Simulation summary

Ag4Cd3Sn in Pmma, compare: mixture
functional: PBEsol against the same mixture relaxed again
ΔE vs. competing-phase mixture (PBEsol): 28 meV/atom